Formula	Symmetry	Theory	Calculated band gap [eV]
triclinic PdHf4Zr3O16	P1, No. 1	HSE06	3.2
monoclinic GaAl4As3P2	P21, No. 4	HSE06	2.4